First-principles data

Crystal, Case, Method, Remark, Result
2H-MoS2, manganese replacing molybdenum (Mn_Mo), DD-RSH-CAM, this method missed its lab check on levels, ZPL energy for hole capture by the -2 charge state 1.14 eV
the gas-phase dissociative ionization e⁻ + BHI2 → BI2 + H⁺ + 2 e⁻, -, B2GP-PLYP-D3(BJ)//ωB97X-D3(BJ), not checked against measurements, thermodynamic energy threshold E_thr at 0 K 17.80 eV